Calculated properties

Q: What does ωB97X-D3(BJ) give for the gas-phase abstraction WOCl4 + H → WOCl3 + HCl?
A: The net atomic charge of W in the first product by Hirshfeld partitioning is 0.63 e, the distance between the newly bonded H and Cl atoms in the second product is 1.28 Å and the Mayer bond order of the new H-Cl bond in the second product is 0.99.

Q: What does ωB97X-D3(BJ) give for the bimolecular gas-phase abstraction step CH<sub>3</sub> + WOCl<sub>4</sub> → CH<sub>3</sub>Cl + WOCl<sub>3</sub>?
A: The net atomic charge of W in the first product by Hirshfeld partitioning is 0.63 e, the distance between the newly bonded C and Cl atoms in the second product is 1.77 Å, the Mayer bond order of the new C-Cl bond in the second product is 0.97 and the net charge on C in the second product from Hirshfeld population analysis is -0.08 e.

Q: What does ωB97X-D3(BJ) give for the abstraction WF<sub>5</sub>(g) + H(g) → WF<sub>4</sub>(g) + HF(g)?
A: The net atomic charge of W in the first product by Hirshfeld partitioning is 0.69 e, the distance between the newly bonded H and F atoms in the second product is 0.93 Å and the Mayer bond order of the new H-F bond in the second product is 0.97.